Calculated properties

formula & case & method & remark & initial-state O 1s binding-energy shift (relative to its element's mean in the defect-free film) [eV] & initial-state O 1s binding-energy shift (relative to the same atom without the defect) [eV] \\
\hline
amorphous InGaZnO4 (cooled at 3 K/ps) & O atom (bonded to 2 In, 1 Ga and 1 Zn; 2.57 Å from the defect) at an O vacancy holding one H (charge -1; as H on metal; the missing O was bonded to 1 In, 1 Ga and 1 Zn; nearest metals Ga at 1.6 Å, In at 1.9 Å, Zn at 1.9 Å, Ga at 3.2 Å and In at 3.5 Å) & r2SCAN & not checked against measurements; a learned potential made the glass; metals trap two of the electrons, and in HSE06 such forms are almost never as stable as charge +1; includes a lasting rearrangement of the glass; without the cell's charged background, about 0.2 eV higher per unit of positive charge; with the core hole its sign may differ & -0.40 & 0.12 \\
amorphous In-Zn-O with In:Zn = 5:1 & O atom (bonded to 3 In and 1 Zn; 3.64 Å from the defect) at an O vacancy with one H 3.7 Å away (charge -1; as H on metal; the missing O was bonded to 3 In; the metals nearest to the vacant site are In at 1.9 Å, In at 2.0 Å, In at 2.4 Å, In at 2.7 Å and Zn at 4.0 Å) & r2SCAN & not checked against measurements; a learned potential made the glass; the structure isn't a minimum in HSE06; it may ionize in a larger cell; metals trap two of the electrons, and in HSE06 such forms are almost never as stable as charge +1; without the cell's charged background, about 0.2 eV higher per unit of positive charge; with the core hole its sign may differ & 0.27 & 0.07 \\
amorphous Ga-Zn-O with Ga:Zn = 2:1 & O atom (bonded to 3 Ga; 3.64 Å from the defect) at an O vacancy (charge +2; the missing O was bonded to 2 Ga and 2 Zn; nearest metals Ga at 2.1 Å, Ga at 2.3 Å, Zn at 2.4 Å, Zn at 2.7 Å and Ga at 3.6 Å) & r2SCAN & not checked against measurements; a learned potential made the glass; without the cell's charged background, about 0.2 eV higher per unit of positive charge; with the core hole its sign may differ & 0.19 & -0.22 \\
amorphous InGaZnO_x (In/Ga/Zn molar ratio 2/1/3) & O atom (bonded to 1 In, 1 Ga and 1 Zn; 2.97 Å from the defect) at an O vacancy holding one H (charge +1; as H on metal; the missing O was bonded to 2 In and 2 Zn; nearest metals Zn at 2.0 Å, In at 2.3 Å, In at 2.3 Å, Zn at 3.0 Å and Zn at 3.1 Å) & r2SCAN & not checked against measurements; a learned potential made the glass; without the cell's charged background, about 0.2 eV higher per unit of positive charge; with the core hole its sign may differ & -0.15 & 0.18 \\